Within HSE, Ca incorporated on the Ga sublattice paired with In incorporated on the Ga sublattice (Ca<sub>Ga</sub>–In<sub>Ga</sub>) in GaN (charge +1, spin 1, about Cs symmetry, nucleus: Ga with 4 N at 1.93 to 1.96 Å, 1.96 Å from the atom with the most spin, mean of 2 alike) (remark: the isotropic part lacks core polarization) is found to have a Fermi contact term for ⁶⁹Ga of -50.2 MHz and a dipolar hyperfine coupling T(⁶⁹Ga) (A∥ = A<sub>iso</sub> + 2T) of 0.95 MHz.
1T-HfSe<sub>2</sub> monolayer, free-standing, with adjacent upper-face and lower-face Se vacancies at minimum separation and one Mg atom was studied in HSE06+rVV10 on r2SCAN+rVV10 geometries (remark: not checked against measurements; the empty opening is metastable), where its E<sub>b</sub> for penetration through the sheet, from the landing site equals 1.20 eV.
Within r2SCAN+rVV10, initially bare amorphous InGaZnO4, after adsorbing 12.0 HBr per nm² (1.16 nm² cell) (remark: a rebuilt layer, which a real surface needn't reach; from a provisional projection; one patch of a glass that a learned potential made) is found to have a bond-averaged ICOHP before surface treatment for the retained back bonds to oxygen of a raised surface gallium atom binding 1 added Br of -5.90 eV and a ⟨ICOHP⟩ of intact Ga–O back bonds after modification (lifted surface Ga carrying 1 added Br) of -5.51 eV.
Within rev-vdW-DF2 on r2SCAN+rVV10 geometries, the reaction Si-O + H2 → Si-H + H-O of one molecule with one Si-O bond in amorphous La2Si2O7 (at one 1.64 Å bond picked for a low product, with the attacked Si bonded to 4 O, and the leaving O to 1 Si and 2 La at angles of 96° and 108° to the bond) (remark: not checked against measurements; a learned potential made the glass; other bonds change too; the search is unsure in glasses with a metal) is found to have an initial-state energy (molecule next to the bond) referenced to the free gas and the bare glass of 0.30 eV.
An O atom (bonded to 2 Si at 1.59 to 1.70 Å with an angle of 134°; 1.8 Å from the defect's centre; 2.1 Å into the amorphous SiO2 from the interface at the C face (000-1) of 4H-SiC) at an O vacancy (charge +2; 1.5 Å into the amorphous SiO2 from the interface at the C face (000-1) of 4H-SiC) in a stack of nitrided SiO<sub>2</sub> on the 4H-SiC{0001} faces was studied in HSE06 ΔSCF (remark: atoms' shifts narrowly missed their lab check; one small model of the interface), where its O 1s core-level shift with respect to the mean binding energy in the interior of a-SiO<sub>2</sub> without the defect equals 1.97 eV.
An H atom (neighbours In at 1.79 Å (which has 4 O), In at 2.31 Å (5 O); nearest O at 2.43 and 2.63 Å) at an O vacancy holding one H (charge +1; as H on metal; the missing O was bonded to 3 In and 1 Zn; nearest metals In at 2.0 Å, Zn at 2.3 Å, In at 2.4 Å, In at 2.5 Å and Zn at 2.8 Å) in amorphous InGaZnO_x (In/Ga/Zn molar ratio 2/1/3) was studied in r²SCAN (remark: such values missed their lab check, which had only other elements; a learned potential made the glass), where its electric quadrupole coupling constant C_Q of the ²H nucleus equals 0.047 MHz and its quadrupole asymmetry parameter η equals 0.21.
Co(acac)2 adsorbed on Co/Si-terminated CoSi(100) precovered with 5.1 CH3 per nm² (1.56 nm² cell, acac: acetylacetonate) was studied in rev-vdW-DF2, where its longest C-C bond length in the adsorbate equals 1.50 Å, its d_Co–O of the adsorbed species equals 1.84 Å and its d_C–O of the adsorbed species equals 1.29 Å.
polar orthorhombic (Pca21) HfO2 with Y on 6.25% of the cation sites and compensating vacancies on 1.56% of the O sites (clamped to the polar phase's (111) plane at +2% biaxial strain, in its own lowest orientation, one quasi-random Hf30Y2O63 cell) was studied in GGA-PBEsol (remark: not checked against measurements), where its minimum pseudocubic lattice parameter equals 5.076 Å, its intermediate pseudocubic lattice parameter equals 5.104 Å and its maximum pseudocubic lattice parameter equals 5.282 Å.
Within HSE, S incorporated on the O sublattice paired with Ta incorporated on the Hf sublattice (S<sub>O</sub>–Ta<sub>Hf</sub>) in m-HfO<sub>2</sub> (charge 0, spin 1/2, on the O site with 3 Hf at a mean 2.08 Å, about C1 symmetry, nucleus: O with 2 Hf at 2.06 to 2.08 Å and 1 Ta at 2.10 Å, 2.1 Å from the atom with the most spin) is found to have an isotropic ¹⁷O hyperfine constant A<sub>iso</sub> of 2.60 MHz, a ¹⁷O anisotropic HFCC A<sub>aniso</sub> (A∥ = A<sub>iso</sub> + 2A_aniso) of -4.35 MHz, a spin density integrated over the atom's Voronoi cell of 0.046 electrons and a net p-electron spin within the atom's projector augmented-wave sphere of 0.008 electrons.
Within r2SCAN on r2SCAN+rVV10 geometries, the reaction Si-Si + H2 → Si-H + H-Si of one molecule with one Si-Si bond in amorphous SiO_x (x = 1.5) in a supercell of composition Si<sub>44</sub>O<sub>66</sub> (typical single bond, r = 2.34 Å, attacked Si (2 O, 2 Si), leaving Si (4 Si, at 96°, 97° and 104° to the bond)) (remark: the same calculation in r2SCAN+rVV10 missed its lab check on reaction energies; the glass is a bond-switching model) is found to have a reaction energy ΔE referenced to the isolated molecule and the bare glass, negative if favorable of 0.59 eV.
the gas-phase ligand-exchange reaction AlH<sub>2</sub>Cl + SiH<sub>4</sub> → AlH<sub>3</sub> + SiH<sub>3</sub>Cl was studied in ωB97M-V//ωB97X-D3(BJ) (remark: not checked against measurements), where its ΔH of reaction at 298 K equals 76.3 kJ/mol, its reaction Gibbs energy Δ<sub>r</sub>G at 100 °C and 1 bar equals 76.2 kJ/mol, its reaction Gibbs energy Δ<sub>r</sub>G at 200 °C and 1 bar equals 76.1 kJ/mol, its reaction Gibbs energy Δ<sub>r</sub>G at 300 °C and 1 bar equals 76.1 kJ/mol and its reaction Gibbs energy Δ<sub>r</sub>G at 400 °C and 1 bar equals 76.0 kJ/mol.
Within PBEsol on HSE06 geometries, N incorporated on the P sublattice paired with an In-site vacancy (N<sub>P</sub>–V<sub>In</sub>) in InP (charge -2, spin 1/2, about Cs symmetry, nucleus: P with 4 In at 2.56 to 2.58 Å, 4.04 Å from the atom with the most spin) is found to have a spin density integrated over the atom's Voronoi cell of 0.046 electrons.
the cleavage of the Si–H bond in the silicon cluster model SiH(SiH<sub>3</sub>)(OH)–H by HF in aqueous solution (3 additional explicit H₂O, etchant at 1 mol L⁻¹, associative reaction path) was studied in ωB97M-V/C-PCM//B3LYP-D4 (remark: this method missed its lab check; the change with temperature is unreliable), where its per-bond log10 TST rate (rate in s⁻¹) for 1 M etchant at T = 80 °C equals 1.3.
Within PBEsol on HSE06 geometries, a Ga dangling bond (backed by two As and one O) with Mg in place of the Ga (charge +2; 0.2 Å into the amorphous Al2O3 from the interface; nearest its centre are Mg at 0.0 Å, O at 1.9 Å and O at 2.0 Å) in a stack of Al<sub>2</sub>O<sub>3</sub> film on the Ga-terminated GaAs(001) substrate (remark: atoms' shifts narrowly missed their lab check; one small model of the interface; includes a wider rearrangement of the stack; atoms move off their sites; the defect has rebonded away from its first site) is found to have a defect-induced initial-state ΔE<sub>B</sub>(Al 2p) for one atom at a distance of 3.1 Å from the defect center of 0.95 eV, a defect-induced initial-state ΔE<sub>B</sub>(Al 2p) for one atom at a distance of 3.3 Å from the defect center of 1.35 eV, a defect-induced initial-state ΔE<sub>B</sub>(Ga 2p) for one atom at a distance of 3.4 Å from the defect center of 0.29 eV, a defect-induced initial-state ΔE<sub>B</sub>(Al 2p) for one atom at a distance of 3.5 Å from the defect center of 0.33 eV, a defect-induced initial-state ΔE<sub>B</sub>(O 1s) for one atom at a distance of 3.5 Å from the defect center of 0.72 eV and a defect-induced initial-state ΔE<sub>B</sub>(O 1s) for one atom at a distance of 3.6 Å from the defect center of 0.55 eV.
C incorporated on the N sublattice paired with Hf incorporated on the Al sublattice (C<sub>N</sub>–Hf<sub>Al</sub>) in AlN (charge -1, spin 1/2, about Cs symmetry, nucleus: Al with 1 C at 1.90 Å and 3 N at 1.90 to 1.91 Å, 3.22 Å from the atom with the most spin) was studied in DD-PBE0 on HSE06 geometries, where its ²⁷Al nuclear quadrupole coupling constant (NQCC) equals -7.27 MHz and its spin density integrated over the atom's Voronoi cell equals 0.006 electrons.
The etch step (*N)2(*NH)SiF + HF(g) + H2O(g) → (*N)2SiF2···*NH2 + H2O(g) (HF adding across the Si-N back bond (to *NH), with H2O as the proton's relay) on β-Si3N4(0001) with 6.0 NH2 and 6.0 NH per nm² (1.50 nm² cell) was studied in transition-state theory on r2SCAN+rVV10 (remark: this method missed its lab check on barriers; a lower path may exist), where its base-10 logarithm of the forward rate constant in s⁻¹ at 25 °C, with the adsorbed state as the initial state equals -11.1, its base-10 logarithm of the forward rate constant in s⁻¹ at 250 °C, with the adsorbed state as the initial state equals -1.0 and its base-10 logarithm of the forward rate constant in s⁻¹ at 600 °C, with the adsorbed state as the initial state equals 4.3.
A Cl atom (bonded to W, and to Al of the surface; one of 4 alike) of intact adsorbed WCl5 on clean Al(111) (surface concentration Γ = 0.91 nm⁻²) was studied in r2SCAN on r2SCAN+rVV10 geometries (remark: may be in another magnetic state), where its Q<sub>Bader</sub> of Cl (ground state) equals -0.74 e, its final-state Bader charge of Cl, including the core-hole charge equals -0.11 e, its increase in the adsorbate's Bader electron population with the core hole (an overestimate of the charge transfer) equals 0.59 and its full span of initial-state Cl 2p3/2 XPS shifts within the set of like atoms (highest − lowest) equals 0.26 eV.
Within DD-r2SCAN, B incorporated on the Ga sublattice paired with an As-site vacancy (B<sub>Ga</sub>–V<sub>As</sub>) in GaAs (spin-polarized, total moment 0 μB at charge state +1 and 1 μB at charge state 0, not the lowest-energy structure but a metastable one at charge state 0) (remark: from an extrapolated curve; such barriers missed their lab check, and real ones can be far lower) is found to have a hole capture barrier E<sub>b</sub> (classical, CCD, initial charge state q = 0) of 0.60 eV.
Within transition-state theory on HSE06-D3(BJ)//r2SCAN+rVV10, the etch step *Al + *OH + HBr(g) → *Al-Br + H2O(g) (HBr turning OH into H2O) on Al<sub>2</sub>O<sub>3</sub>(0001) (α phase) with a hydroxylated surface of 5.1 terminal and 5.1 bridging OH per square nanometre (A<sub>cell</sub> = 1.37 nm²) (remark: not checked against measurements; a barrierless path may exist; a higher saddle may lie on the way; other bonds change too; the products lie above the transition state; the saddle covers only a later part of the step) is found to have a base-10 logarithm of the rate constant k (s⁻¹) for crossing the activation barrier from the initial state of the reaction path at 25 °C of 10.0, a base-10 logarithm of the rate constant k (s⁻¹) for crossing the activation barrier from the initial state of the reaction path at 250 °C of 11.0 and a base-10 logarithm of the rate constant k (s⁻¹) for crossing the activation barrier from the initial state of the reaction path at 600 °C of 11.5.
Within PBE0-D3(BJ)/SMD//B3LYP-D4, Si–O bond cleavage by HF in the low-k organosilicate cluster model Si(CH<sub>3</sub>)(OH)<sub>2</sub>-OSiH<sub>3</sub> in aqueous solution (6 additional explicit H₂O, etchant at 1 mol L⁻¹, associative reaction path) (remark: this method missed its lab check) is found to have a ΔG‡(25 °C, largest rise from reactants or any earlier minimum) of 62.3 kJ/mol and a per-bond log10 TST rate (rate in s⁻¹) for 1 M etchant at T = 25 °C of 1.9.
The 12 Zn atoms in amorphous InGaZnO_x (In/Ga/Zn molar ratio 4/1/1) (quenched sample no. 6, free of defects) was studied in r²SCAN (remark: not checked against measurements; a learned potential made the glass), where its mean initial-state Zn 1s BE shift of the 9 atoms with 4 O nearest neighbors (vs. the overall Zn mean) equals 0.05 eV and its mean initial-state Zn 1s BE shift of the 3 atoms with 5 O nearest neighbors (vs. the overall Zn mean) equals -0.15 eV.
Within ωB97M-V/SMD//B3LYP-D4, aqueous H<sub>2</sub>O<sub>2</sub> oxidation of Si–H in Si(SiH<sub>3</sub>)<sub>2</sub>(OH)-H with F⁻ present, a cluster model of Si (extra explicit H2O: 3, etchant: 1 M and preassociated, oxidation: multistep) (remark: this method missed its lab check; in ωB97M-V/SMD it lies below a neighboring minimum, so is no barrier from that side) is found to have a Gibbs energy of activation for TS1 measured from the separated reactants (Si-O formation and H transfer, 25 °C) of 40.3 kJ/mol.
Within rev-vdW-DF2, the reaction Si3H8* → SiH3SiH2* + SiH3* on Si-terminated NbSi2(10-12) precovered with 5.2 I per nm² (1.53 nm² cell) (remark: this method missed its lab check on clean surfaces' barriers; an adsorbed state may be short-lived; DFT didn't follow the whole path) is found to have a forward activation barrier from the adsorbed reactant of 0.90 eV.
Within HSE, self-trapped holes (a peroxide at charge +2) in amorphous Ga-Zn oxide (Ga:Zn = 5:1) (n-type limit (E<sub>F</sub> at the CBM), versus the ideal film) (remark: a learned potential made the glass; not checked against measurements, and a related check on crystals missed) is found to have a standard deviation over sites of the formation energy at the VBM, charge +2 of 0.23 eV.